Calculations on Fe on In's site in zinc-blende InP [F-43m] (charge -1, spin 2, about D2d symmetry, nucleus: Fe with 4 P at 2.43 Å, part of the defect and with the most spin) with r2SCAN on HSE06 geometries (remark: transition-metal guests' couplings missed their lab check; the orbital term is left out, and may be large) yield an isotropic component of the ⁵⁷Fe A tensor of -5.55 MHz and an iron-57 axial hyperfine constant (A∥ − A_iso)/2 of 4.57 MHz.

Calculations on Fe on the Si site (Fe_Si) in zincblende Si0.5Ge0.5 (an ordered alloy, charge 0, spin 2, about C3v symmetry, nucleus: Fe with 4 Ge at 2.42 to 2.47 Å, part of the defect and with the most spin) with r2SCAN on HSE06 geometries (remark: transition-metal guests' couplings missed their lab check; a mean over unlike nuclei or directions; the orbital term is left out, and may be large) yield an isotropic component of the ⁵⁷Fe A tensor of -0.47 MHz and an iron-57 axial hyperfine constant (A∥ − A_iso)/2 of -0.97 MHz.